First-principles data

4H-silicon carbide [P6₃mc, hexagonal], Va_Si-Hᵢ associate, at a hexagonal (h) Si lattice site, total spin moment 2 μB in the -1 charge state and 1 μB in the -2 charge state, a metastable rather than ground state in the -2 charge state / r²SCAN (remark: the spin is unsure; such energies were too low in their lab check) / vertical emission energy if radiative (electron capture at charge -1) 0.37 eV / vertical photoionization energy (electron release from charge -2) 0.97 eV / vertical emission energy if radiative (hole capture at charge -2) 1.64 eV / vertical photoionization energy (hole release from charge -1) 2.24 eV
β-Si₃N₄(0001) (NH₂: 6.0/nm², NH: 6.0/nm²), reaction N-H* + Sn(tBu)(NMe2)3 → N-Sn(tBu)(NMe2)2* + HNMe2 (first ligand exchange), 1.50 nm² surface cell / HSE06-D3(BJ)//r2SCAN+rVV10 (remark: r2SCAN+rVV10 missed its lab check on barriers) / activation barrier (from the adsorbed state) 1.32 eV / transition-state energy (relative to the separated reactants) 0.27 eV / reverse barrier (from the adsorbed products) 0.28 eV
reaction Ru(chd)(CO)3* → Ru(chd)(CO)2* + CO* on Ru(10-11), chd: 1,3-cyclohexadiene / rev-vdW-DF2 (remark: this method puts whole depositions too far uphill) / reaction energy (each species adsorbed separately) -0.57 eV
InAlP₂ [P4̄m2, tetragonal], point defect Niᵢ / HSE / distance from the Ni atom to its nearest neighbour, P (charge +1) 2.40 Å / distance from the Ni atom to its nearest neighbour, P (charge 0) 2.27 Å